Computed values

We ran r2SCAN+rVV10 on the (111) surface of LiBeSb (space group F$\bar{4}$3m, cubic) and found that its surface energy per unit area is 0.83 J/m^2.
When Ta9MnFe10Sb10 (space group P-4m2) is calculated with r²SCAN, the shear modulus of elasticity is 93 GPa and the tensile modulus is 237 GPa.
We ran HSE06 on Tm$_3$Lu$_5$O$_{12}$ (space group R$\bar{3}$, rhombohedral) and found that its formation energy is -3.73 eV atom⁻¹.
When Tl$_2$Sb$_2$O(PO$_4$)$_2$ (space group P2$_1$/c, monoclinic) is calculated with PBEsol, the net magnetic moment μ is 0.00 Bohr magnetons per atom.
When Pd$_5$Au$_2$O$_8$ (space group P4$_1$2$_1$2, tetragonal) is calculated with PBEsol, the net magnetic moment μ is 0.00 Bohr magnetons per atom.
We ran rev-vdW-DF2 on B$_2$OS$_2$ (space group R3m, rhombohedral) and found that its formation energy is -1.11 eV atom⁻¹.
We ran r²SCAN on Mn$_5$GeO$_{12}$ (space group Cmmm, orthorhombic) and found that its volumetric mass density is 5.41 g cm⁻³, its formation energy ΔE$_{cp}$ relative to the most competing phases is 3 meV per atom and its cohesive energy is 4.98 eV atom⁻¹.
When Zr$_2$BeP$_2$ (space group P6$_3$/mmc, hexagonal) (spin-orbit: if heavy) is calculated with r²SCAN, the r2SCAN resistivity of a square wire of width 8 nm at 300 K, including any spin-orbit correction is 45.2 μΩ-cm.
We ran HSE06 on HgIn$_2$O$_4$ (space group Fd$\bar{3}$m, cubic) and found that its calculated bandgap energy is 1.67 eV.
When the (10$\bar{1}$0) surface of kagome CoSn is calculated with r²SCAN, the electron work function is 4.45 eV.
We ran r2SCAN with the gap of HSE06, with independent particles on aluminium orthoborate (space group P6$_3$22, hexagonal) and found that its largest principal value of the long-wavelength refractive index n$_∞$ is 1.74 and its Wemple–DiDomenico oscillator energy is 13.6 eV.
We ran r²SCAN on BeGa$_2$GeN$_4$ (space group I$\bar{4}$2m, tetragonal) (temperature: 300) and found that its κ$_L$ along the highest-κ direction at 300 K (r2SCAN, BTE) is 84.35 W/(m·K), its isotope-pure κ$_{ph}$ at T = 300 K, averaged over directions (BTE, r2SCAN) is 89.50 W/(m·K), its τ$_{4ph}$⁻¹/τ$_{tot}$⁻¹ for heat-carrying modes (r2SCAN-BTE, T = 300 K) is 2.2 %, its mean free path above which phonons carry half of the heat at 300 K (Boltzmann transport, r²SCAN) is 206.7 nm, its a-axis lattice thermal conductivity at 300 K (r2SCAN, phonon BTE) is 74.12 W/(m·K) and its b-axis lattice thermal conductivity at 300 K from the Boltzmann transport equation with r2SCAN is 74.12 W/(m·K).
We ran ensemble Monte Carlo (on r2SCAN's valleys corrected by HSE06) on ZnIn$_2$Se$_3$ (space group R3m, rhombohedral) (bands: hse06, direction: fastest, kelvin: 300, field: 100, length: 50) and found that its maximum electron drift velocity is 1.12 10⁷ cm/s, its field required for 90% of maximum electron velocity is 16 kV/cm, its field E$_p$ at the maximum of the electron velocity-field characteristic is 23 kV/cm, its drop in electron drift velocity from its peak to its value at twice the peak field is 32 %, its electron drift velocity v$_d$ at E = 100 kV/cm is 0.44 10⁷ cm/s and its average energy per electron in an electric field of 100 kV/cm is 0.521 eV.
We ran r²SCAN on the (100) surface of BaZnCl$_2$F$_2$ (space group Cmc2$_1$, orthorhombic) and found that its surface energy per unit area is 0.27 J/m^2.
When ThPtSi$_3$ (space group I4mm, tetragonal) is calculated with r²SCAN, the shear modulus of elasticity is 62 GPa and the tensile modulus is 163 GPa.
We ran r²SCAN on Zn15In2P12 (space group C2/c) and found that its calculated bandgap energy is 0.55 eV.